{"compound": "H-terminated Si(001)-(2×1) stepped surface whose SB step edges are rebonded", "system": "reaction SiCl4(g) + H* → SiCl3* + HCl(g) (exchange with a surface group; the two bonds swap partners) at a surface Si atom that is rebonded to a step, A = 4.73 nm² per surface cell", "method": "transition-state theory on r2SCAN+rVV10", "remark": "not checked against measurements; a lower path may exist", "log10 of the number of barrier crossings per second per free site from the gas at 1 Torr, 400 °C": -9.9, "log10 of the number of barrier crossings per second per free site from the gas at 1 Torr, 600 °C": -6.9, "log10 of the number of barrier crossings per second per free site from the gas at 1 Torr, 800 °C": -5.0, "log10 of the number of barrier crossings per second per free site from the gas at 1 Torr, 1000 °C": -3.6, "log10 k_ads→TS (k in s⁻¹) at 400 °C": -1.5, "log10 k_ads→TS (k in s⁻¹) at 600 °C": 1.9}
{"compound": "amorphous SiO2 with 4.1 OH per nm²", "system": "etch step (*O)2SiF(OH) + HCl(g) → (*O)2SiClF + H2O(g) (HCl replacing OH), at a site where one Si atom starts bonded to F at 1.59, O at 1.59, O at 1.61, O at 1.63 Å, 1.45 nm² cell", "method": "transition-state theory on ωB97M-V//r2SCAN+rVV10", "remark": "r2SCAN+rVV10 missed its lab check on barriers; one patch of a glass that a learned potential made; one site of one small amorphous model; the reference surface relaxed to a lower form; the surface is metastable, as it has a lower form", "common logarithm of the reaction frequency per free site in s⁻¹ at 25 °C, gas supplied at 1 Torr": -7.7, "common logarithm of the reaction frequency per free site in s⁻¹ at 250 °C, gas supplied at 1 Torr": -3.5, "common logarithm of the reaction frequency per free site in s⁻¹ at 600 °C, gas supplied at 1 Torr": -1.3, "log10 k_ads→TS (s⁻¹) at 25 °C, adsorbed state as reactant": -2.7, "log10 k_ads→TS (s⁻¹) at 250 °C, adsorbed state as reactant": 3.3, "log10 k_ads→TS (s⁻¹) at 600 °C, adsorbed state as reactant": 6.5}